Simulation summary

When tetrakis(dimethylamido)hafnium adsorbed on a full inhibitor layer of tris(dimethylamino)(methyl)silane (bound by SiMe(NMe2)3 → SiC5H15N2* + C2H6N*; 1.3 per nm²) on clean tungsten (110) surface (1.48 nm² surface unit cell) is calculated with transition-state theory on optB88-vdW//r²SCAN+rVV10 (remark: not checked against measurements; the inhibitors move aside, over an unknown barrier; with estimated vibrations), the Arrhenius activation energy for molecular desorption (250 °C) is 0.97 eV, the log10 of the molecular desorption rate constant in s⁻¹ at 150 °C is 7.5, the log10 of the molecular desorption rate constant in s⁻¹ at 250 °C is 9.8 and the log10 of the molecular desorption rate constant in s⁻¹ at 350 °C is 11.3.